Sr2Sb2O4BrCl (Pm) by MACE-MPA-0 (machine-learned potential) -> formation energy from the elements -2.2 eV per atom
Mn₂SnF₆ (P-31m, #162), (11-20) facet, slab thickness = 11.1 Å by HSE -> maximum site-projected spin moment 4.422 Bohr magnetons
B₄N₃P (Amm2, #38), carbon on the phosphorus site, site fraction 1/8 by MACE-MPA-0 (machine-learned potential) -> substitution energy E_sub -2.2 eV
hcp In (P63/mmc) by r²SCAN -> lattice parameter a 3.335 angstrom, c-axis length 5.488 angstrom, density ρ 7.213 g cm⁻³, average nearest-neighbor distance ⟨d_NN⟩ 3.335 angstrom, average distance from In to its 12 nearest neighbors 3.344 angstrom [observed: In (distorted ccp, I4/mmm): density = 7.31 g/cm³]